DFT results

Within HSE06, trigonal Ga$_{4}$N$_{3}$As (P3m1) ([1$\bar{1}$00] axis strained uniaxially by +1.5%) is found to have a calculated band gap of 0.00 eV. Within PBEsol+D3, monoclinic K$_{4}$AuHCl$_{2}$ (P2/m) is found to have a calculated band gap of 2.50 eV. rock-salt YN (+0.5% biaxial strain parallel to (001)) was studied in PBEsol, where its energy relative to the unstrained cell equals 0.860 meV/atom and its mean in-plane stress, positive in tension equals 1.899 GPa. tetragonal CdSe (I4/m) was studied in PBEsol+D3, where its calculated band gap equals 0.89 eV. When CdSe (hexagonal, P63mc) is measured, the band gap is 1.7 eV. cubic Ba$_{2}$CaH$_{6}$ (Fm$\bar{3}$m) was studied in r²SCAN+D3(BJ), where its mean electron effective mass equals 0.42 m_e. Within LDA, YNbN2 (R-3m) is found to have a density of states within about 0.2 eV of the Fermi level of 0.376 states/eV per atom, a mean Fermi velocity of 5.369 10⁵ m/s, a Drude plasma energy (mean over directions) of 5.425 eV, a Drude plasma energy (in the basal plane) of 5.904 eV, a Drude plasma energy (along c) of 4.312 eV and a resistivity times mean free path, ρλ (mean over directions) of 10.51 10⁻¹⁶ Ω m². AgF (P63/mmc) was studied in PET-OMAD-S (machine-learned potential) (remark: without LO-TO splitting), where its highest zone-center phonon frequency equals 332 cm-1. Within LDA, hexagonal CdTe ([0001] axis strained uniaxially by -1%) is found to have an energy relative to the unstrained cell of 0.861 meV/atom and a uniaxial stress, positive in tension of -0.590 GPa. Within HSE06, cubic ordered BaZr$_{0.5}$Ti$_{0.5}$O$_{3}$ (Fm$\bar{3}$m) ([111] axis strained uniaxially by -0.75%) is found to have a calculated smallest direct gap of 3.843 eV. rhombohedral ordered CdS$_{0.5}$Se$_{0.25}$Te$_{0.25}$ (R3m) was studied in r2SCAN (remark: without LO-TO splitting), where its highest zone-center phonon frequency equals 287 cm-1. Within r2SCAN, rhombohedral RbSbF$_{6}$ (R$\bar{3}$) is found to have a calculated band gap of 6.61 eV. Within r2SCAN, orthorhombic Pb$_{2}$CdS$_{3}$ (Immm) (+4.5% biaxial (001) strain at constant perpendicular cell length) is found to have an energy relative to the unstrained cell of 39.97 meV/atom and a mean in-plane stress, positive in tension of 5.250 GPa. Within LDA, hexagonal CrAl$_{5}$ (P6$_{3}$22) (with the lattice vectors of MoAl$_{5}$) is found to have a density of states within about 0.4 eV of the Fermi level of 0.319 states/eV per atom. Within PET-OMAD-S+D3(BJ) (machine-learned potential), Sr3V2O8 (R-3m) (-3.6% biaxial strain in the (0001) plane, other dimensions held) is found to have an energy relative to the unstrained cell of 22.27 meV/atom and a mean in-plane stress, positive in tension of -8.083 GPa. orthorhombic ordered Mg$_{0.25}$Cd$_{0.75}$Se$_{0.25}$Te$_{0.75}$ (Pmm2) (uniaxial strain ∥ [010]: +2%, transverse dimensions constant) was studied in PBEsol (remark: without LO-TO splitting), where its highest zone-center phonon frequency equals 256 cm-1. Within PBEsol, Ta4Mo3 (R-3m) is found to have a calculated band gap of 0.00 eV. BaSrAuSb (F-43m) was studied in WC, where its mean electron effective mass equals 0.15 m_e. Within PBEsol, Heusler ScCo$_{2}$Sn (-1.5% biaxial strain parallel to (001)) (remark: without LO-TO splitting) is found to have a highest zone-center phonon frequency of 278 cm-1. Within HSE06, orthorhombic RuGe (Pnma) is found to have a volume of 14.5 Å³/atom. Within MACE-MPA-0 (machine-learned potential), tetragonal MgAg$_{2}$SnTe$_{4}$ (I$\bar{4}$) is found to have a volume of 34.6 Å³/atom. tetragonal HfPdNi$_{2}$Ge$_{2}$ (P4mm) (+2% biaxial strain parallel to (001)) was studied in HSE06, where its density of states within about 0.2 eV of the Fermi level equals 0.624 states/eV per atom. Within PBEsol, tetragonal LuMo$_{2}$Si$_{2}$ (I4/mmm) is found to have a density of states within about 0.2 eV of the Fermi level of 0.823 states/eV per atom. Within Stillinger-Weber (force field), rhombohedral Cd$_{3}$HgZn$_{3}$Se$_{7}$ (R3m) is found to have a lowest optical phonon at the zone centre (negative if imaginary) of 25.36 cm⁻¹. Within HISS, TiMg (P4/nmm) (remark: doubtful) is found to have a density of states within about 0.2 eV of the Fermi level of 0.408 states/eV per atom and a mean Fermi velocity of 3.516 10⁵ m/s.